{"formula": "pristine Si(100) in the p(2×2) buckled-dimer reconstruction after an uptake of 6.8 HF nm⁻²", "case": "recoil ejection of F from the surface, 8.629 eV F recoil perpendicular to and away from the surface, outermost site, 1 F–Si surface bond, cell area 1.18 nm², 0 K, one run", "xc": "r2SCAN molecular dynamics", "normal kinetic energy of the F atom at 75.25 fs [eV]": 0.70}